When a Zr_Ta center (site 1 of 2) in MnTa₂S₄Se₂ (P3m1) (1 out of 8) is calculated with MS-PBEl (remark: not the ground state), the density of states within about 0.4 eV of the Fermi energy is 0.487 states/eV per atom, the spin polarization P close to the Fermi level is 13.52 %, the net spin magnetisation per cell is 13.71 μB and the highest spin moment of any atom is 3.205 μB.

We ran OFR2 on a Ni_Co center (site 5 of 5) in FeCo₉ (P6̄m2) (dopant: Ni, 3.7%) and found that its density of states within about 0.4 eV of the Fermi energy is 0.916 states/eV per atom, its spin polarization P close to the Fermi level is -61.87 %, its net spin magnetisation per cell is 50.97 μB and its highest spin moment of any atom is 2.543 μB.

When a neutral Al vacancy (site 2 of 3) in Y2IrPt3Al4 (P-4m2) (40-atom cell) is calculated with r2SCAN meta-GGA, the density of states within about 0.4 eV of the Fermi energy is 0.501 states/eV per atom.

We ran HSE06 hybrid DFT on an Al_Ga center in Ti₄GaSn (P6̄m2) (1 out of 6) and found that its density of states within about 0.4 eV of the Fermi energy is 0.554 states/eV per atom.